Q: What does transition-state theory on optB88-vdW//r2SCAN+rVV10 give for the reaction O-H* + Ru(PhEt)(Et-chd) → O-Ru(PhEt)(Et-chd·H)* (Ru(PhEt)(Et-chd) = (1-ethyl-1,4-cyclohexadiene)(ethylbenzene)ruthenium) at a full inhibitor layer of acetic acid (bound by AcOH + OH* → C2H3O2* + H2O; 3.4 per nm²) on amorphous SiO2 surface with an OH density of 4.1 nm⁻² (cell footprint 1.45 nm², gas pressure set to 10 Pa) (remark: not checked against measurements; a spectator ligand has slipped on or left its metal; an unconfirmed saddle; one patch of a glass that a learned potential made; the product can fall back, so it assumes a further step that takes 1 s; the slab has a lower form; with estimated vibrations)?
A: The log10 of the net rate per site in s⁻¹, ignoring competing reactions (150 °C) is -27.8, the log10 of the net rate per site in s⁻¹, ignoring competing reactions (250 °C) is -25.7 and the log10 of the net rate per site in s⁻¹, ignoring competing reactions (350 °C) is -24.2.

Q: What does RPBE//rev-vdW-DF2 give for the step in which adsorbed Ru(C2H5) and adsorbed O react to give adsorbed Ru(CH3CH) and adsorbed OH on Ru(10-11) (remark: this method puts whole depositions too far uphill)?
A: The reaction energy (each species adsorbed separately) is 0.83 eV.